DFT results

| formula | symmetry | system | method | remark | result |
|---|---|---|---|---|---|
| BiSbSeTe2 | R3m, no. 160 | 2D sheet, 3 layers | RPBE+D3 | doubtful | EA 4.35 eV |
| β-Sn-type indium antimonide(100) surface | - | 14.5 Å film | PBEsol | - | density of states within about 0.2 eV of the Fermi energy 0.478 states/eV per atom |
| CuPt-ordered InGaAs2 | R3m | (11-20) surface, 8.4 Å film | PBEsol+D3 | doubtful: it includes the strain energy of another functional's geometry | surface energy per unit area 0.70 J/m2 |
| zirconium tantalum carbide (Zr2TaC3) | I4/mmm, no. 139 | (001) surface, 6.9 Å film | PBEsol | - | computed band gap 0.00 eV |